First-principles data

DFT-r2SCAN predicts that an In atom (bonded to 5 O; 2.68 Å from the defect) at an O vacancy (charge 0; the missing O was bonded to 4 In; nearest metals In at 1.8 Å, In at 2.0 Å, In at 2.4 Å, In at 2.7 Å and In at 3.6 Å) in amorphous InGaZnO_x (In/Ga/Zn molar ratio 4/1/1) (remark: not checked against measurements; a learned potential made the glass; it may ionize in a larger cell; with the core hole its sign may differ) has an initial-state chemical shift of the In 1s binding energy from its mean in the defect-free film of 0.24 eV and an initial-state indium 1s core-electron binding energy minus that of the same atom without the defect of 0.27 eV.